Computed values

Formula & Space group & Theory & Result \\
\hline
hexagonal trisodium bismuthide & P6_3/mmc & r²SCAN+rVV10 & ab-plane hole mass 0.96 m0; effective mass of holes in the c direction 3.3 m0 \\
W2Y2Ge2C & C2/m & r²SCAN & ρλ product along the least favorable axis 34.7 ×10⁻¹⁶ Ω m² \\